DFT (LDA) run on La2Pt5B2 (P4/mmm) finished: bulk modulus B0 = 124 GPa
r²SCAN+D4 run on GaTe (gallium monotelluride) (Cmc2_1), (001) surface finished: specific surface energy = 0.1 J/m^2
r²SCANh run on GdSn22TaO48 (Cmm2) finished: volume = 12 A^3/atom
DFT-r2SCAN run on LuScTi4Ni8Pd10 (001) surface (P4/mmm), spin-restricted finished: specific surface energy = 1.8 J/m^2
DFT-r2SCAN run on Nb6Si2O11 (P-3m1) finished: magnetic moment = 0.0 Bohr magnetons per atom
r²SCAN+rVV10 run on W3Ga2Si4 (001) surface (I4/mmm) finished: specific surface energy = 1.7 J/m^2
DFT-r2SCAN run on KNi12Be8CdAs4 (Pmmm) finished: bulk modulus B0 = 92 GPa
r²SCAN+rVV10 run on β-tetraphosphorus trisulfide diiodide (130) surface finished: specific surface energy = 0.2 J/m^2
DFT-r2SCAN run on TeSeO4 (110) surface (Pmc2_1) finished: specific surface energy = 0.4 J/m^2
DFT-r2SCAN run on Ba3SbN (Cmcm) finished: computed energy gap = 0.5 eV
DFT-r2SCAN run on Hf4SbO6(AsO4)3 (Cm) finished: magnetic moment = 0.0 Bohr magnetons per atom
DFT-r2SCAN run on Hf6CN2 (P-31m) finished: D_calc = 12.98 g/cc, formation energy with respect to competing phases = 19 meV atom⁻¹, cohesion energy = 7.31 eV/atom, DOS at EF = 0.81 per eV per atom
derived from a search for surface states (r²SCAN) run on ZnInAl4As5Te (Pc) finished: surface-to-bulk band gap ratio (semilocal DFT) = 91 %
DFT-r2SCAN run on V2Sb (I4/mmm) finished: volume = 19 A^3/atom
G0W0@r²SCAN run on Cs2GeSi (C2/c) finished: computed G₀W₀ gap = 2.55 eV
DFT-r2SCAN run on CaTiO3 (calcium titanium trioxide) (R3c) finished: D_calc = 3.98 g/cc, formation energy with respect to competing phases = 10 meV atom⁻¹, cohesion energy = 6.50 eV/atom; vs measured: CaTiO3 (orthorhombic perovskite, Pnma): density 4044 kg/m³